Calculated properties

| Formula | Space group | System | Method | Remark | dNN(B–C) [Å] | B–C stretching force constant for the nearest C atom [eV/Å²] | B–C distance (2nd to 3rd nearest C atoms) [Å] | B–C stretching force constant for the 2nd to 3rd nearest C atoms [eV/Å²] |
|---|---|---|---|---|---|---|---|---|
| C | Fd-3m | interstitial B, charge +1 | hybrid DFT (HSE06) | from a small supercell, whose images affect the defect strongly | 1.32 | 60.6 | 1.45 | 32.4 |